First-principles data

Calculations on the band of the Sn-H stretch of SnH bonded to three Si (one mode per cell) at the reacting site before the step Cl* + H* → HCl(g) (at neighbouring atoms of two dimers in one row (Si-Cl and Sn-H)) on otherwise clean Si(001)-2×1 (2.4 nm² cell) with GGA-PBEsol (remark: not checked against measurements) yield an IR intensity per cell with the field normal to the surface of 28 km/mol.